At the HSE level, the Hf-Al compound Hf3Al in Pm-3n, No. 223 shows a formation energy of -0.11 eV per atom.